First-principles data

With ωB97X-D3(BJ), we obtain for the Ta(CH3)3Cl2·CH3C(O)OH adduct preceding gas-phase protolysis to Ta(CH3C(O)O)(CH3)3Cl and HCl (2S+1 = 1) a Ta-Cl internuclear distance for the bond broken in going from reactants to products of 2.40 Å, a Mayer bond order for the tantalum–chlorine bond that undergoes cleavage in the reaction of 0.92, a H-O internuclear distance for the bond broken in going from reactants to products of 0.99 Å, a Mayer bond order for the hydrogen–oxygen bond that undergoes cleavage in the reaction of 0.90, a separation of the tantalum and oxygen atoms between which the reaction forms a bond of 2.42 Å and a tantalum-oxygen bond order from Mayer analysis for the bond that the reaction forms of 0.25.
With ωB97X-D3(BJ), we obtain for the gas-phase protonolysis TS for Ta(OH)2Cl3 + H2O → Ta(OH)3Cl2 + HCl (along the singlet reaction coordinate) a Ta-Cl distance (breaking bond) of 2.83 Å, a breaking-bond Ta-Cl MBO of 0.35, a H-O distance (breaking bond) of 1.48 Å, a breaking-bond H-O MBO of 0.21, an incipient Ta–O bond distance of 2.04 Å and a Mayer bond index for the forming Ta-O bond of 0.82.